## gaseous SiHFBr2, name: dibromofluorosilane
PBE0-D3(BJ)//ωB97X-D3(BJ) results
remark: not checked against measurements
adiabatic electron affinity: 0.81 eV
anion vertical detachment energy: 2.74 eV